crystal & functional & segregation energy per defect [eV] & boundary energy [J/m²] \\
\hline
a Σ19(331) grain boundary in Ir with P in hole 1 & LDA (VASP, on a learned potential's structure, mesh ang: 32) & -2.24 & -0.65 \\